DFT results

r²SCAN gives Li3YN2 (space group Ia-3) a bulk modulus of 86 GPa.
r²SCAN predicts that Pd8Au2Te (space group C2/m) has a bulk modulus of 165 GPa.
r²SCAN predicts that CrTa3S6 (space group P6322) has a bulk modulus of 92 GPa.
r²SCAN predicts that Pt8Sn (space group I4/mmm) has a bulk modulus of 252 GPa.